When CaAl2Si2As2 (R-3m) is calculated with HSE06+D3, the total magnetic moment per atom is 0.0 μ_B/atom.
When CaRhO3 (C2/m) is calculated with r2SCAN (remark: the magnetic order is undecided), the total magnetic moment per atom is 0.2 μ_B/atom.